PBEsol gives a Ni-for-Co substitution (NiCo) in Co₄FeHf (space group F-43m, No. 216) (1 in 16) an energy of substitution of -0.08 eV.